Task: estimate the DFT (r2SCAN) result for a substitutional Be dopant in copper (3.7% Be doping).
Answer: cell parameter a 3.565 Å, average distance from the dopant site to its 12 nearest neighbors 2.493 Å and volume change per atom -0.878 %

Task: estimate the DFT (r2SCAN) result for LaY2In6 in P6/mmm.
Answer: cell parameter a 8.556 Å and cell parameter along the c axis 3.723 Å

Q: What does DFT (r2SCAN) give for a Zn dopant on a Cu site in CuSrAs in P6_3/mmc, hexagonal (1/8 substitution)?
A: The cell parameter a is 4.228 Å, the cell parameter along the c axis is 8.726 Å, the average distance from the dopant site to its 3 nearest neighbors is 2.474 Å and the volume change per atom is 0.959 %.

Task: estimate the DFT (r2SCAN) result for a Ga dopant on a Ge site in BaLi2GeO4 in I-42m, tetragonal (25% Ga doping).
Answer: cell parameter a 5.377 Å, cell parameter along the c axis 7.185 Å, average distance from the dopant site to its 4 nearest neighbors 1.850 Å and volume change per atom -0.072 %

Q: What does DFT (r2SCAN) give for In substituting for Cd (site 1 of 3) in Cd5S3Se2 in C2 (1 in 15)?
A: The cell parameter a is 13.42 Å, the lattice parameter b is 6.003 Å, the cell parameter along the c axis is 9.485 Å, the average distance from the dopant site to its 4 nearest neighbors is 2.596 Å and the volume change per atom is 1.218 %.

Q: What does DFT (r2SCAN) give for an As dopant on a Se site in magnesium indium selenide in P-42m, tetragonal (1/16 substitution)?
A: The cell parameter a is 5.819 Å, the cell parameter along the c axis is 5.979 Å, the average distance from the dopant site to its 3 nearest neighbors is 2.614 Å and the volume change per atom is 0.716 %.

Q: What does DFT (r2SCAN) give for a Co dopant on a Fe site in PtIrFeV in Pmmm, orthorhombic (1/8 substitution) (remark: doubtful)?
A: The cell parameter a is 3.697 Å, the lattice parameter b is 3.818 Å, the cell parameter along the c axis is 3.888 Å, the average distance from the dopant site to its 12 nearest neighbors is 2.674 Å and the volume change per atom is -0.258 %.

Task: estimate the DFT (r2SCAN) result for a Sn dopant on a W site (site 1 of 2) in monoclinic tungstia in P2_1/c, monoclinic (1/8 substitution).
Answer: cell parameter a 7.711 Å, lattice parameter b 7.664 Å, cell parameter along the c axis 10.88 Å, average distance from the dopant site to its 6 nearest neighbors 2.019 Å and volume change per atom 5.346 %